Computed values

Within PBEsol (partly with r2SCAN force constants) + T-matrix and Boltzmann transport, an interstitial Fe atom in 3C-silicon carbide (space group #216) (neutral defect with 2 unpaired electrons) (remark: the same calculation in r2SCAN missed its lab check; leaves out scattering by the defect's spin or reorientation; may not be converged in the phonon mesh; rough, as it's largely extrapolated to long waves; from a small supercell, whose images affect the defect strongly; the force constants are rough) is found to have a k_L (300 K, defect conc. 1e21 cm⁻³) of 75.7 W/(m·K).